With r2SCAN+U, we obtain for the (110) surface of Bi3FeMo2O12 (space group C2/c) an ionization energy of 8.2 eV.